Calculated properties

At the DD-PBE0 on HSE06 geometries level, bromine replacing oxygen in bixbyite diindium trioxide (space group Ia-3, cubic) (charge +2, spin 1/2, about C1 symmetry, nucleus: In with 6 O at 2.13 to 2.28 Å, 2.28 Å from the atom with the most spin) (remark: the isotropic part lacks core polarization) shows an A_iso(¹¹⁵In) of -55.9 MHz and an anisotropic ¹¹⁵In hyperfine interaction constant b (A∥ = a + 2b) of -1.88 MHz.